Calculated properties

| Crystal | Space group | System | Theory | Remark | Mean electron effective mass [m_e] |
|---|---|---|---|---|---|
| BeCdSi2As4 | I-4 | - | HSE12s | doubtful | 0.32 |
| Al₂GeSe | I4̄2d | biaxially strained by -0.8% in the (001) plane | MS1 | - | 0.35 |
| ZrTiSnS₆ | P3m1 | - | DFT-LDA | - | 0.68 |
| Ga2AlP3 | Cm | at 4 GPa | GLLB-SC | doubtful | 0.30 |
| Li2HgSiS2Se2 | Ama2 | - | r²SCAN | - | 0.19 |
| Mo₄SSe₃Te₄ | Cm | shear strain of +2.4% between the [010] and [100] directions | revTPSS | - | 0.62 |
| C7H11NO4 | P21 | - | HSE06+D3(BJ) | doubtful | 3.23 |
| C₄Se₆ | P2₁/c | pressure: 2 GPa | SG4 | doubtful | 1.21 |
| K2CdSnCl6 | R3 | - | GGA-PBEsol | - | 0.45 |
| PbFBr | - | two-dimensional (2D) nanosheet | r²SCAN | - | 0.44 |
| TlInB₂O₆ | R3̄ | biaxially strained by -3% in the (112̄0) plane | r²SCAN | - | 0.48 |
| YInPt₂O₇ | Imma | - | r²SCAN | - | 1.79 |
| C₈H₆Se₂ | P2₁/c | - | r2SCAN+D3(BJ) | doubtful | 2.42 |
| Y₃GaO₆ | Cmc2₁ | +2% biaxial strain in (001), no Poisson relaxation | GGA-PBEsol | - | 0.44 |
| half-Heusler ZrPdPb | F-43m | - | TASK | - | 0.54 |
| HfMnIrGe | F4̄3m | - | MS2 | - | 0.36 |
| YCuTe₂ | P3̄m1 | - | r²SCAN | - | 0.41 |
| CsRbBi₂O₅ | P1 | - | WC | - | 1.38 |
| Na2CdSnCl6 | R3 | - | WC | - | 0.78 |
| Mg3ZnSeTe3 | P3m1 | - | DFT-LDA | - | 0.13 |
| AuInS₂ | P4₂/m | biaxially strained by +0.5% in the (001) plane | MGGAC | - | 1.53 |
| GeTiO₃ | P4mm | pressure: 12 GPa | SCAN | doubtful | 0.98 |
| CdPb₃Zn₄Se₈ | P3m1 | - | r2SCAN+rVV10 | doubtful: the gap is so narrow that the bands may be inverted | 0.94 |
| Zn₂Cd₂SSe₂Te | Amm2 | - | OFR2 | - | 0.09 |
| C₃₀H₁₂O₄ | P1̄ | pressure: 6 GPa | r2SCAN+rVV10 | - | 1.84 |
| K₃BBi₂ | C2/c | - | r²SCAN | doubtful | 0.73 |
| PbZn₂Se₂Te | P3m1 | - | HSE | - | 0.70 |
| C₂H₆N₁₀O₂ | P1̄ | - | optB86b-vdW | doubtful | 3.60 |
| Zn₅In₂S₈ | I4̄m2 | -0.8% uniaxial strain parallel to [110] | HSE | - | 0.20 |
| WMoS₃Se | - | two-dimensional (2D) nanosheet | mTASK | - | 0.37 |
| Al3AuO6 | P-1 | at 2 GPa | BLYP+D3(BJ) | - | 2.45 |
| α-zinc pyrovanadate | C2/c | pressure: 1.5 GPa | GGA-PBEsol | doubtful | 2.31 |